First-principles data

[r²SCAN] Mg4MnPd15 [P4/mmm]: net spin moment = 0.00 Bohr magnetons per atom
[r²SCAN] BaPdHfSe3 [Cmcm]: avg. Bader charge (Ba) = 1.42 e, avg. Bader charge (Pd) = -0.22 e, avg. Bader charge (Hf) = 2.06 e, avg. Bader charge (Se) = -1.08 e
[r²SCAN] La2Ni2In [P4/mbm]: G-modulus = 27.1 GPa, E-modulus = 71.7 GPa, Poisson ratio = 0.32, crystallographic density Dx = 7.51 g cm⁻³, bulk modulus = 66.8 GPa, universal anisotropic index = 0.62
[r²SCAN] MgCdSnO4 [Imma]: valence-band separation Ev1 − Ev2 = 0.05 eV